r2SCAN gives Ir6ZrMg5 [Cmmm] a N_4d(EF) of Zr in states/(eV·Zr atom) of 0.30 and a N_5d(EF) of Ir in states/(eV·Ir atom) of 0.40.